Computed values

- MoO₂Cl₂* → MoO₂Cl* + Cl* on Mo(321) already carrying 10.8 × 10¹⁴ H adatoms/cm², slab area 1.11 × 10⁻¹⁴ cm² per cell: rev-vdW-DF2 (remark: the layer rearranges into a higher form than its reference, and a lower one may exist) dTS(Mo-Cl), breaking bond 3.14 Å, magnitude of the TS imaginary frequency with the slab atoms held fixed 38 cm^-1, net Bader charge on the adsorbate in the activated complex -2.42 e, zero-point vibrational energy correction to the forward reaction barrier -0.02 eV
- dissociation of MoO(HCl)N* into MoON* and HCl* on Mo/N-terminated β-Mo₂N(001): rev-vdW-DF2 dTS(Mo-Cl), breaking bond 3.42 Å, magnitude of the TS imaginary frequency with the slab atoms held fixed 68 cm^-1, net Bader charge on the adsorbate in the activated complex -1.10 e, zero-point vibrational energy correction to the forward reaction barrier -0.02 eV